r²SCAN gives tetragonal MnBe3 (P4/mmm) a V/N of 8.7 A^3/atom.